First-principles data

When the gas-phase reaction between Ta(CH3)3Cl2 and SiCl3 yielding Ta(CH3)3Cl and SiCl4 by abstraction is calculated with collision-limit rate theory on ωB97M-V//ωB97X-D3(BJ) (remark: not checked against measurements; no saddle was found, and the real rate may be far lower; a second search found a slower path, over a saddle; strong spin-orbit coupling is left out), the log10 k∞ at 100 °C (upper limit, k∞ in cm³ molecule⁻¹ s⁻¹) is -9.6, the log10 k∞ at 200 °C (upper limit, k∞ in cm³ molecule⁻¹ s⁻¹) is -9.6, the log10 k∞ at 300 °C (upper limit, k∞ in cm³ molecule⁻¹ s⁻¹) is -9.5 and the log10 k∞ at 400 °C (upper limit, k∞ in cm³ molecule⁻¹ s⁻¹) is -9.5.
We ran HSE06 on r²SCAN geometries on an In atom (bonded to 4 O and 1 H; to 5 O without the defect; 2.13 Å from the defect) at an O vacancy holding one H (charge +1; as H on metal; the missing O was bonded to 2 In and 1 Zn; nearest metals In at 2.0 Å, Zn at 2.1 Å, In at 2.1 Å, Zn at 2.9 Å and Ga at 3.6 Å) in amorphous phase of In-Ga-Zn-O with 2:1:2 cation stoichiometry (remark: such values missed their lab check, which had only other elements; a learned potential made the glass; the sign means little, as η is near 1) and found that its ¹¹⁵In C_Q is 236 MHz.
When a Pb adatom on Ni(111) is calculated with RPBE (remark: the same calculation in r2SCAN+rVV10 missed its lab check on barriers), the adatom migration barrier for hopping in the most favorable direction is 0.040 eV.
When a Ga atom (bonded to 4 O and 1 H; to 5 O without the defect; 1.92 Å from the defect) at an O vacancy holding one H (charge -1; as H on metal; the missing O was bonded to 1 In, 2 Ga and 1 Zn; nearest metals Zn at 1.6 Å, Ga at 2.0 Å, Ga at 2.1 Å, In at 2.5 Å and Ga at 2.9 Å) in amorphous phase of In-Ga-Zn-O with 2:3:1 cation stoichiometry is calculated with HSE06 on r²SCAN geometries (remark: such values missed their lab check; a learned potential made the glass; it may ionize in a larger cell; metals trap two of the electrons, and in HSE06 such forms are almost never as stable as charge +1), the nuclear quadrupole coupling constant C_Q of ⁷¹Ga is 23.7 MHz.
We ran r2SCAN on a Ga atom (bonded to 4 O; 2.54 Å from the defect) at interstitial H (charge -1; as a hydroxyl; nearest metals Ga at 2.5 Å, Ga at 2.6 Å, In at 2.8 Å, Ga at 2.8 Å and Ga at 3.6 Å) in amorphous phase of In-Ga-Zn-O with 1:4:1 cation stoichiometry (remark: not checked against measurements; a learned potential made the glass; metals trap two of the electrons, and in HSE06 such forms are almost never as stable as charge +1; without the cell's charged background, about 0.2 eV higher per unit of positive charge; with the core hole its sign may differ) and found that its initial-state Ga 1s core-level binding energy shift relative to the Ga average in the defect-free film is -0.03 eV and its initial-state contribution to the Ga 1s binding energy shift, referenced to the same atom with no defect present is 0.11 eV.
When the transition state of the gas-phase ligand exchange BBr2CH2CH3 + Zn(C2H5)2 → BBr(CH2CH3)2 + Zn(C2H5)Br (singlet path) is calculated with ωB97X-D3(BJ), the imaginary-mode wavenumber (magnitude) is 200 cm-1, the r(Br–Zn) for the extra bond linking the two reactants is 2.90 angstrom, the Mayer bond order of the additional Br–Zn bond between the two reactants is 0.15 and the Hirshfeld fragment charge (first reactant) is 0.03 e.
We ran r²SCAN+rVV10 on a neutral Sc atom on In's site in clean InN(0001)-2×2 with In adatoms (1.30 nm² cell) and found that its mean length of the Sc atom's bonds to the host (in an adatom's place) is 2.52 Å, its mean length of the Sc atom's bonds to the host (in the top atomic layer (a site that bears an adatom)) is 2.34 Å, its mean Sc–host bond length in the top atomic layer (a threefold site) is 2.06 angstrom, its avg. Sc-host bond length (Sc in atomic layer 3) is 2.10 angstrom and its mean length of the Sc atom's bonds to the host in the fifth atomic layer is 2.10 angstrom.
When vacancy-assisted yttrium migration in OsAl (space group Pm-3m, #221) (on Al's site, paired with a vacancy of Al) is calculated with r2SCAN (remark: not checked against measurements; an upper bound; activation energies built on it missed their lab check), the migration barrier in all three dimensions is 4.49 eV and the highest transition-state energy among the impurity hops, referenced to the ground-state impurity–vacancy complex is 3.35 eV.